Calculated properties

Calculations on a two-atom system of uncharged Si and Cs in free space (lowest electronic state found, interaction energy divided by the bare nuclear Coulomb repulsion) with scalar-relativistic r²SCAN (remark: not checked against measurements) yield a screening function χ at an internuclear separation of 0.25 Å of 0.182, a screening function χ at an internuclear separation of 0.3 Å of 0.146, a screening function χ at an internuclear separation of 0.35 Å of 0.117, a screening function χ at an internuclear separation of 0.4 Å of 0.0936, a screening function χ at an internuclear separation of 0.45 Å of 0.0763 and a screening function χ at an internuclear separation of 0.5 Å of 0.0635.
With transition-state theory on ωB97M-V//r²SCAN+rVV10, we obtain for the reaction O-[C4H12NSi]* + Ru(EtCp)(NC4H4) → O-Ru(NC4H4)* + [C4H12NSi]EtCp (Ru(EtCp)(NC4H4) = (ethylcyclopentadienyl)(pyrrolyl)ruthenium) at a full inhibitor layer of bis(dimethylamino)dimethylsilane (bound by SiMe2(NMe2)2 + H* → SiC4H12N* + C2H7N; 2.1 per nm²), less one molecule per cell, on non-crystalline SiO2 with 4.1 surface OH groups per square nanometer (supercell area 1.45 nm², p_gas = 10 Pa) (remark: not checked against measurements; from a constrained structure, not a true saddle; one patch of a glass that a learned potential made; the reference layer relaxed to a lower form; the slab has a lower form; with estimated vibrations) a log10 k_fwd (k_fwd in s⁻¹, adsorbed reactant) at 250 °C of -36.6.
With LAK ΔSCF on r²SCAN geometries, we obtain for a Ga atom (neighbours O at 1.82, 1.84 and 1.96 Å; H at 1.59 Å; nearest metal In at 3.20 Å; 1.59 Å from the defect) at an O vacancy holding two H (charge +2; as one H on metal and a hydroxyl; the missing O was bonded to 2 In and 2 Ga; nearest metals Ga at 1.8 Å, Ga at 2.2 Å, In at 2.4 Å, In at 2.5 Å and Zn at 3.5 Å) in amorphous mixed oxide of indium, gallium and zinc in the atomic proportions 4:2:3 (remark: not checked against measurements; a learned potential made the glass; without the cell's charged background, about 0.2 eV higher per unit of positive charge) a gallium 2p core-level binding energy minus its mean value in the film without defects of 0.62 eV.
With scalar-relativistic Hartree-Fock, we obtain for a two-atom system of uncharged V and Ba in free space (pair energy minus the sum of the isolated-atom energies, lowest state found) (remark: not checked against measurements) a pair interaction energy at an interatomic distance of 1.3 Å of 55.63 eV, a pair interaction energy at an interatomic distance of 1.4 Å of 38.41 eV, a pair interaction energy at an interatomic distance of 1.5 Å of 26.95 eV, a pair interaction energy at an interatomic distance of 1.6 Å of 19.13 eV, a pair interaction energy at an interatomic distance of 1.8 Å of 9.802 eV and a pair interaction energy at an interatomic distance of 2 Å of 5.378 eV.